Computed values

Within LAK ΔSCF on r2SCAN geometries, an O atom (of a hydroxyl; neighbours Ga at 1.92 Å (which has 4 O), Ga at 2.12 Å (5 O), Zn at 2.28 Å (5 O); H at 1.014 Å; 1.01 Å from the defect) at interstitial H (charge -1; as a hydroxyl; nearest metals Ga at 2.5 Å, Ga at 2.6 Å, Zn at 2.6 Å, In at 2.7 Å and Ga at 2.8 Å) in InGaZnO₄ (amorphous, quench rate = 270 K/ps) (remark: a learned potential made the glass; it may ionize in a larger cell; metals trap two of the electrons, and in HSE06 such forms are almost never as stable as charge +1; includes a lasting rearrangement of the glass; without the cell's charged background, about 0.2 eV higher per unit of positive charge) is found to have an EB(O 1s) − ⟨EB(O 1s, defect-free film)⟩ of 2.21 eV.